strontium zinc fluoride SrZnF$_4$ (No. 36), at the lattice parameters of BaZnF$_4$ by r2SCAN+rVV10 (remark: doubtful) → hole mass (harmonic mean over directions) 2.442 m_e
magnesium cadmium zinc telluride MgCd$_3$ZnTe$_5$ (No. 8), -2% equibiaxial strain in (001) by PBEsol → hole mass (harmonic mean over directions) 0.213 m_e, energy relative to the unstrained cell 4.741 meV/atom, mean in-plane stress, positive in tension -1.111 GPa
beta-Si3N4 (P63/m), +1% biaxial strain in the (10-10) plane by PBEsol → hole mass (harmonic mean over directions) 0.992 m_e, energy relative to the unstrained cell 2.692 meV/atom, mean in-plane stress, positive in tension 4.534 GPa
tin zinc oxide Sn$_3$ZnO$_4$ (No. 160) by LDA (remark: doubtful) → hole mass (harmonic mean over directions) 1.374 m_e
BaPbHf2O6 (P4/mmm) by WC (remark: doubtful) → hole mass (harmonic mean over directions) 1.520 m_e
HfSi$_5$Ge$_6$ (No. 5) by PBEsol (remark: doubtful: the gap is so narrow that the bands may be inverted) → hole mass (harmonic mean over directions) 0.479 m_e
Hf3TiSe8, sheet, +1% uniaxial strain in its plane, at right angles to a shortest lattice vector, other dimensions held by GLLB-SC → hole mass (harmonic mean over directions) 0.197 m_e
ordered Sn$_{0.75}$Si$_{0.25}$O$_2$ (No. 12) by GLLB-SC → hole mass (harmonic mean over directions) 1.770 m_e
NaLaHf2O6 (I-42m) by PBE → hole mass (harmonic mean over directions) 1.225 m_e
MoSeS (No. 187), -0.75% equibiaxial strain in (0001) by PBE+D3(BJ) → hole mass (harmonic mean over directions) 0.945 m_e, energy relative to the unstrained cell 1.807 meV/atom, mean in-plane stress, positive in tension -1.933 GPa
GaAl$_2$PAs$_2$ (No. 156), uniaxial [0001] strain of -1.5% by PBE → hole mass (harmonic mean over directions) 0.193 m_e, energy relative to the unstrained cell 2.154 meV/atom, uniaxial stress, positive in tension -1.982 GPa
YAlPAs (No. 25) by PW91 → hole mass (harmonic mean over directions) 0.825 m_e
barium titanium zirconium oxide Ba$_2$TiZrO$_6$ (No. 123), under uniaxial strain of +2% in the [100] direction, other dimensions fixed by PBEsol (remark: doubtful) → hole mass (harmonic mean over directions) 1.293 m_e
AlN (P-6m2) by LDA (remark: doubtful) → hole mass (harmonic mean over directions) 0.366 m_e
SnSi5C6 (P3m1), +2.4% biaxial strain in the (0001) plane, other dimensions held by PBE+D3 → hole mass (harmonic mean over directions) 0.626 m_e
ordered Zr$_{0.5}$Ti$_{0.5}$O$_2$ (No. 115), pressurized to 8 GPa by PBEsol (remark: doubtful) → hole mass (harmonic mean over directions) 1.528 m_e
lead molybdenum oxide Pb$_2$MoO$_5$ (No. 12) by r2SCAN → hole mass (harmonic mean over directions) 2.035 m_e
Sc2AlN3 (Immm) by optB88-vdW → hole mass (harmonic mean over directions) 0.405 m_e
MgTiGeO5 (Amm2), -1.2% biaxial strain in the (010) plane by r2SCAN+rVV10 (remark: doubtful) → hole mass (harmonic mean over directions) 1.106 m_e
lithium zirconium molybdenum oxide Li$_2$ZrMoO$_6$ (No. 146) by AM05 (remark: doubtful) → hole mass (harmonic mean over directions) 2.857 m_e
BaSrZr2O6 (Pmm2), +1.5% biaxial strain in the (001) plane by PBE (remark: doubtful) → hole mass (harmonic mean over directions) 1.477 m_e
tetragonal Ruddlesden-Popper Sr3Hf2O7 (I4/mmm), +2% uniaxial strain along [110] by PBEsol → hole mass (harmonic mean over directions) 1.374 m_e, energy relative to the unstrained cell 3.370 meV/atom, uniaxial stress, positive in tension 3.867 GPa
Lu$_2$Ge$_2$O$_5$ (No. 164), pressurized to 2 GPa by PBE → hole mass (harmonic mean over directions) 1.579 m_e
BaPbSr$_2$Hf$_4$O$_{12}$ (No. 139), +1% (001) biaxial strain, out-of-plane dimension fixed by r2SCAN (remark: doubtful) → hole mass (harmonic mean over directions) 1.423 m_e
Rb$_2$SeCl$_3$I$_3$ (No. 160), pressurized to 6 GPa by PBEsol → hole mass (harmonic mean over directions) 0.672 m_e
potassium tantalum niobium oxide K$_3$Ta$_2$NbO$_9$ (No. 123) by PBEsol (remark: doubtful) → hole mass (harmonic mean over directions) 1.477 m_e
rock-salt LiCl (Fm-3m), at 12 GPa by PBE → hole mass (harmonic mean over directions) 1.085 m_e
cadmium zirconium oxide CdZrO$_3$ (No. 161), uniaxial [1$\bar{1}$00] strain of -3% by PBE → hole mass (harmonic mean over directions) 2.256 m_e
calcium zirconium titanium oxide Ca$_2$ZrTiO$_6$ (No. 123) by PBEsol (remark: doubtful) → hole mass (harmonic mean over directions) 1.269 m_e
10H-SiC (No. 156), uniaxial [0001] strain of +2% by GFN1-xTB (tight binding) → hole mass (harmonic mean over directions) 1.007 m_e, energy relative to the unstrained cell 5.834 meV/atom, uniaxial stress, positive in tension 8.218 GPa; vs measured: unstrained SiC (4H, P63mc): hole mass 1 m_e (300 K)
ordered WSe$_{1.5}$Te$_{0.5}$, isolated sheet, under an in-plane biaxial strain of +1.6% by WC → hole mass (harmonic mean over directions) 0.434 m_e
ordered In$_{0.6}$Ga$_{0.4}$N (No. 166), at the lattice parameters of Sc$_3$Ga$_2$N$_5$ by PBE → hole mass (harmonic mean over directions) 0.635 m_e